* rutile GeO$_{2}$ (P42/mnm) doped with Mo on 2.08% of the Ge sites (7.5×10²⁰ cm⁻³), periodic array of neutral dopants, at the undoped r2SCAN lattice, no spin-orbit coupling: TASK on r2SCAN geometries (remark: not checked against measurements) computed mean position of the lowest majority-spin Mo d level in the band gap above the VBM 1.21 eV, computed bottom of the lowest majority-spin Mo d level in the gap (above the valence band edge) 1.21 eV, computed upper edge of the lowest majority-spin Mo d gap state, relative to the VBM 1.22 eV, occupation of the lowest majority-spin Mo d level in the band gap 100 %, share on Mo of the lowest majority-spin Mo d level in the gap 80 %
* MgZnO2 (Pmc21) with Mo on 6.25% of the Mg sites (1.3×10²¹ cm⁻³), ordered alloy, periodic array of neutral dopants, at the undoped r2SCAN lattice, site symmetry 1, no spin-orbit coupling: LAK on r2SCAN geometries (remark: not checked against measurements; another form is close in energy, and other methods may prefer it) computed mean position of the lowest majority-spin Mo d level in the band gap above the VBM 1.67 eV, computed bottom of the lowest majority-spin Mo d level in the gap (above the valence band edge) 1.57 eV, computed upper edge of the lowest majority-spin Mo d gap state, relative to the VBM 1.78 eV, occupation of the lowest majority-spin Mo d level in the band gap 100 %, share on Mo of the lowest majority-spin Mo d level in the gap 75 %